DFT results

| compound | method | DFT-calculated bandgap Eg of the PbFCl-type polymorph [eV] |
|---|---|---|
| half-Heusler ScPdSb | the relaxation of a second structure type (r²SCAN+rVV10) | 0.00 |